Computed values

PBEsol predicts that the intermetallic Ta₄W(100) surface (space group I4/m, tetragonal) (7.3 Å thin film) has a specific surface energy of 3.23 J/m2.
vdW-DF2 predicts that the intermetallic Ba₅Ca(110) surface (space group P4/mmm, tetragonal) (10.3 Å thin film) (remark: doubtful: it includes the strain energy of another functional's geometry) has a specific surface energy of 0.31 J/m2.
rMS-RPBEl predicts that the intermetallic SrAu₂Sn₂(100) surface (space group P4/nmm, tetragonal) (9.3 Å thin film) (remark: doubtful: it includes the strain energy of another functional's geometry) has a specific surface energy of 0.60 J/m2.
PET-OMat-S (machine-learned potential) gives the intermetallic Ta₂NbW₃Mo₆(001) surface (space group Immm, orthorhombic) (20.1 Å thin film) a specific surface energy of 2.90 J/m2.
r2SCAN predicts that the (001) surface of CrPd3Au (space group C2/c) (4.5 Å film) (remark: not the ground state; doubtful: it includes the strain energy of another functional's geometry) has a specific surface energy of 1.34 J/m2.
PET-OMAD-S (machine-learned potential) gives the Ti₄CSb₂(001) surface (space group I4/mmm, tetragonal) (21.0 Å thin film) a specific surface energy of 0.54 J/m2.
HSE06 predicts that the (11-20) surface of InAl3As2Sb2 (space group P3m1) (8.5 Å film) has a specific surface energy of 0.43 J/m2.
PBEsol gives the intermetallic CoCu₂Al(112̄0) surface (space group R3m, rhombohedral) (7.8 Å thin film) a specific surface energy of 1.75 J/m2.
PBEsol predicts that the (100) surface of iron cobalt silicide Fe₂Co₅Si (space group Pbam, orthorhombic) (12.0 Å thin film) has a specific surface energy of 2.82 J/m2.
PET-OMAD-S (machine-learned potential) gives the (010) surface of zirconium niobium silicide ZrNbSi (space group Pnma, orthorhombic) (7.2 Å thin film) a specific surface energy of 2.43 J/m2.
r2SCAN gives the (110) surface of La3InGe (space group Fmmm) (8.7 Å film) a specific surface energy of 1.06 J/m2.
PBEsol predicts that the (110) surface of TiMo2 (space group I4/mmm) (8.8 Å film) has a specific surface energy of 2.71 J/m2.
r2SCAN predicts that the intermetallic PtCuAl(110) surface (space group F4̄3m, cubic) (4.1 Å thin film) has a specific surface energy of 1.32 J/m2.
LDA gives the (010) surface of NbMoAl6 (space group C2/m) (9.7 Å film) (remark: doubtful: it includes the strain energy of another functional's geometry) a specific surface energy of 2.07 J/m2.
HSE06 gives the (110) surface of CaY5Ru4 (space group P4/mmm) (9.6 Å film) (remark: doubtful: it includes the strain energy of another functional's geometry) a specific surface energy of 1.38 J/m2.
r2SCAN+SOC gives the intermetallic MoPt₃Cu₂(101) surface (space group P4/mmm, tetragonal) (10.7 Å thin film) (remark: doubtful: it includes the strain energy of another functional's geometry) a specific surface energy of 2.22 J/m2.
rev-vdW-DF2 gives the ordered PdSe₀.₅S₁.₅(100) surface (space group P2₁, monoclinic) (17.3 Å thin film) (remark: doubtful: it includes the strain energy of another functional's geometry) a specific surface energy of 0.70 J/m2.
PET-MAD-S 1.6 (machine-learned potential) predicts that the (100) surface of magnesium hafnium tantalum nitride Mg₃Hf₂TaN₆ (space group C2/m, monoclinic) (6.6 Å thin film) has a specific surface energy of 1.36 J/m2.
r2SCAN gives the (110) surface of Y5Cu4Al (space group P4/mmm) (7.3 Å film) a specific surface energy of 1.21 J/m2.
rev-vdW-DF2 gives the (001) surface of LaPtGe2 (space group Cmcm) (4.4 Å film) (remark: doubtful: it includes the strain energy of another functional's geometry) a specific surface energy of 1.17 J/m2.
r2SCAN+D3(BJ)-ATM predicts that the (010) surface of rubidium palladium oxide Rb₂PdO₂ (space group Immm, orthorhombic) (6.1 Å thin film) has a specific surface energy of 0.69 J/m2.
PET-OMAD-S (machine-learned potential) predicts that the (010) surface of Mg5Rh6Bi (space group Cmmm) (6.6 Å film) has a specific surface energy of 1.72 J/m2.
HSE06 gives the (0001) surface of Nb2O3 (space group R-3) (9.6 Å film) a specific surface energy of 1.73 J/m2.
r2SCAN gives the (010) surface of Hf2NiP (space group P21/m) (5.3 Å film) (remark: doubtful: it includes the strain energy of another functional's geometry) a specific surface energy of 2.36 J/m2.
HISS predicts that the (112̄0) surface of titanium gallium nitride Ti₂GaN (space group R3m, rhombohedral) (4.4 Å thin film) (remark: doubtful: it includes the strain energy of another functional's geometry) has a specific surface energy of 2.23 J/m2.
r2SCAN gives the (10-10) surface of Ni2Si (space group P-62m) (16.6 Å film) a specific surface energy of 2.28 J/m2.
HSE06 gives the Ni₆SiS₂(100) surface (space group I4mm, tetragonal) (3.5 Å thin film) (remark: doubtful: it includes the strain energy of another functional's geometry) a specific surface energy of 1.18 J/m2.
PET-OMat-S (machine-learned potential) predicts that the (10-10) surface of Sr2Ni3 (space group P-3m1) (10.5 Å film) has a specific surface energy of 0.94 J/m2.
r2SCAN predicts that the (001) surface of yttrium tungsten nitride YWN₃ (space group C2/c, monoclinic) (11.6 Å thin film) has a specific surface energy of 1.73 J/m2.
r2SCAN predicts that the intermetallic FeIr₂Ni₈(110) surface (space group C2/m, monoclinic) (6.8 Å thin film) (remark: doubtful) has a specific surface energy of 2.75 J/m2.
r2SCAN gives the (112̄0) surface of sodium zirconium sulfide NaZrS₂ (space group R3̄m, rhombohedral) (7.2 Å thin film) a specific surface energy of 0.83 J/m2.
PBEsol predicts that the Cd₂HgSeTe₂(010) surface (space group Cmc2₁, orthorhombic) (3.9 Å thin film) has a specific surface energy of 0.20 J/m2.